DFT results

Q: What does DFT-r2SCAN give for an O atom (bonded to 3 In; 3.26 Å from the defect) at an O vacancy holding one H (charge +1; as H on metal; the missing O was bonded to 4 In; nearest metals In at 2.2 Å, In at 2.3 Å, In at 2.5 Å, In at 2.5 Å and Ga at 3.5 Å) in low-density amorphous InGaZnO$_4$ (5.53 g/cm³) (remark: not checked against measurements; a learned potential made the glass; without the cell's charged background, about 0.2 eV higher per unit of positive charge; with the core hole its sign may differ)?
A: The initial-state O 1s binding-energy shift (relative to its element's mean in the defect-free film) is -0.15 eV and the initial-state O 1s binding-energy shift (relative to the same atom without the defect) is 0.14 eV.